Calculated properties

When a CdAs2(001) slab (P41212) (film 15.5 angstroms in thickness) is calculated with PBEsol, the surface energy is 0.34 J m-2. When a neutral carbon vacancy (site 3 of 3) in Ta5Ti3C8 (C2/m) (32-site supercell) is calculated with HSE06, the mean density of states in a window of roughly ±0.4 eV centred on E_F is 0.241 states/eV per atom. We ran vdW-DF-C09 on a neutral manganese vacancy in Sc2Mn3Al (R-3m) (24-site supercell) and found that its mean density of states in a window of roughly ±0.4 eV centred on E_F is 1.080 states/eV per atom. When tungsten replacing silicon in C54 TiSi2 (1 in every 24 substituted) is calculated with r2SCAN+SOC, the mean density of states in a window of roughly ±0.4 eV centred on E_F is 0.394 states/eV per atom. When a neutral oxygen self-interstitial in RbCoO6I (P312) (27-site supercell) is calculated with SOGGA, the mean density of states in a window of roughly ±0.4 eV centred on E_F is 0.357 states/eV per atom, the spin polarization around the Fermi energy is -56.77 %, the cell spin magnetic moment is 2.999 Bohr magnetons and the largest single-site spin moment (m_max) is 0.672 Bohr magnetons. We ran PBEsol on InMnVF6 (P312) and found that its wavenumber of the lowest-lying optical phonon at the Brillouin zone centre (negative if imaginary) is -586.6 cm^-1. We ran r2SCAN+SOC on a CeRu4Sn6(100) slab (I-42m) (film 10.3 angstroms in thickness) (remark: doubtful: it includes the strain energy of another functional's geometry) and found that its surface energy is 1.78 J m-2. When a neutral sulfur vacancy (next to 2 Hf and 1 Zr) in Hf3ZrS2Se6 (Cm) (36-site supercell) is calculated with HSE06+D3(BJ), the theoretical maximum gap around the Fermi energy is 1.472 eV and the theoretical highest occupied to lowest unoccupied eigenvalue gap is 0.000 eV. We ran PBEsol on a Co8Ga(001) slab (I4/mmm) (film 3.5 angstroms in thickness) and found that its theoretical band-gap energy is 0.00 eV. When a Ga2Ge2O7(010) slab (P21/c) (film 14.6 angstroms in thickness) is calculated with r2SCAN+D3(BJ)-ATM, the surface energy is 1.16 J m-2. When NbWMo2C2 (P21) is calculated with r2SCAN, the E_form is -0.28 eV/atom. When a (0001) slab of Mg2CuAl (~13 Å thick, indexed on the ordered crystal's axes, outermost Mg replaced by Ca) is calculated with r2SCAN, the mean density of states in a window of roughly ±0.2 eV centred on E_F is 0.492 states/eV per atom. We ran r2SCAN-L on Ag substituting for Ir (next to 4 Ir and 4 Ni) in La2Ir5Ni5 (Pmmm) (20% Ag) and found that its mean density of states in a window of roughly ±0.4 eV centred on E_F is 1.040 states/eV per atom. We ran PBEsol+D3(BJ) on lead replacing arsenic in a sheet of AsP (1 in every 16 substituted) (remark: doubtful: a missing or small moment may come from starting with too little spin, or none) and found that its WF is 5.48 eV. We ran HSE06 on a Nb2ZnAl3(10-10) slab (P63/mmc) (film 13.3 angstroms in thickness) and found that its theoretical band-gap energy is 0.00 eV. When a neutral bismuth self-interstitial in Pd6AgBi (P4/mmm) (32-site supercell) is calculated with PBEsol, the mean density of states in a window of roughly ±0.4 eV centred on E_F is 0.577 states/eV per atom. When TiNbRuAl5 (P4/mmm) is calculated with optB88-vdW, the atomic volume is 15.7 Å³/atom. We ran r2SCAN+rVV10 on CaZn2AlSi (I-4m2) and found that its mean density of states in a window of roughly ±0.2 eV centred on E_F is 0.175 states/eV per atom. We ran r2SCAN on TaMoRuCo2Rh3 (Pm) and found that its ρ_calc is 12.48 g/cc, its avg. NN distance r_NN is 2.616 Å, its unit cell dimension a is 5.348 Å, its b lattice parameter is 4.278 Å, its cell length c is 5.374 Å and its β angle of the conventional unit cell is 119.4 °. When RbCrSe2 (R3m) is calculated with r2SCAN+rVV10, the magnetic moment is 0.75 μB per atom. When iron replacing silicon (site 1 of 2) in B3Si (Imma) (1 in every 8 substituted) is calculated with PBEsol, the theoretical highest occupied to lowest unoccupied eigenvalue gap is 0.041 eV. We ran PBEsol on a V4W3(001) slab (I4/mmm) (film 10.6 angstroms in thickness) and found that its surface energy is 4.09 J m-2. We ran PBEsol on a neutral manganese-on-tungsten antisite defect in WMnFeAl (F-43m) (32-site supercell) and found that its mean density of states in a window of roughly ±0.4 eV centred on E_F is 0.662 states/eV per atom, its spin polarization around the Fermi energy is 11.11 %, its cell spin magnetic moment is 1.7 Bohr magnetons and its largest single-site spin moment (m_max) is 2.346 Bohr magnetons. We ran HSE12s on a CaNi2In2(010) slab (C2/m) (film 9.9 angstroms in thickness) and found that its theoretical band-gap energy is 0.00 eV. We ran DD-RSH-CAM on a neutral Al-on-As antisite (site 1 of 2) in In2Al3As4Sb (I-4m2) (30-atom cell) (remark: doubtful) and found that its cell spin magnetic moment is 0.000 Bohr magnetons. We ran HSE06 on Ti2WC2 (R3m) and found that its E_form is -0.76 eV/atom. When the (110) surface of Mn2As2O7 (C2/m) (10.4 Å film) is calculated with LDA (remark: not the ground state), the valence band maximum below the vacuum level is 5.15 eV. We ran HSE06 on a NiCuSn6(11-20) slab (R-3) (film 9.3 angstroms in thickness) (remark: doubtful) and found that its mean density of states in a window of roughly ±0.2 eV centred on E_F is 0.247 states/eV per atom. When TaCrP (P-62m) is calculated with r2SCAN, the single-crystal elastic constant C33 is 330.7 GPa, the single-crystal elastic constant C44 is 169.8 GPa, the largest single-site spin moment (m_max) is 0.000 Bohr magnetons, the ν_VRH is 0.339, the longitudinal wave speed c_L in a polycrystal is 6.040 km/s and the transverse sound velocity v_t of the polycrystalline aggregate is 2.981 km/s. We ran PBEsol on Ca2SnSiO6 (C2/m) and found that its average high-frequency dielectric constant is 4.128 and its directionally averaged long-wavelength refractive index is 2.032. We ran r2SCAN on an InSnSe3(001) slab (P-1) (film 14.4 angstroms in thickness) and found that its WF is 5.27 eV. When Cl substituting for O (6-fold site) in Sr6NbO8 (I4/mmm) (1 in 16) is calculated with r2SCAN, the mean density of states in a window of roughly ±0.4 eV centred on E_F is 0.446 states/eV per atom.